When RbBaBi (Pnma) (temperature: 300) is calculated with Boltzmann equation in PET-MAD, on a structure that the potential relaxed and DFT didn't, the mean LTC at 300 K (phonon Boltzmann equation, machine-learned force field) is 0.66 W/m·K, the maximum directional lattice thermal conductivity κ_lat at T = 300 K (BTE with MLIP force constants) is 0.74 W/m·K, the phonon thermal conductivity κph in the direction where it is lowest, from the Boltzmann equation with an ML potential at 300 K is 0.53 W/m·K, the ratio of maximum to minimum directional lattice thermal conductivity at 300 K from the Boltzmann transport equation with a machine learning interatomic potential is 1.41, the average lattice thermal conductivity without isotope scattering at 300 K from the Boltzmann transport equation with a machine-learned interatomic potential is 0.66 W/m·K and the average phonon broadening relative to mode frequency at 300 K from the BTE with a machine-learning force field is 2.1 %. We ran a learned potential, on a structure that the potential relaxed and DFT didn't on La3CdC (Pm-3m) and found that its MLIP-relaxed volume (no DFT relaxation) is 28.32 Å³ per atom, its E_f (MLIP energy and geometry, not DFT-relaxed) is -0.192 eV atom⁻¹ and its MLIP energy above competing phases (MLIP-relaxed structure, no DFT relaxation) is 49 meV/atom. When Mn2SeS (P63/mmc) is calculated with r2SCAN, the hole effective mass in the heaviest direction is 0.67 m₀, the splitting between the top two valence bands at the VBM is 0.00 eV, the minimum CB to CB+1 separation ΔE_min around the CBM is 0.18 eV and the minimum energy spacing between the highest and second-highest valence bands near the band edge is 0.00 eV. When scandium monoboride (R3̄m) is calculated with LDA, the cell volume per atom is 13.1 Å³ per atom.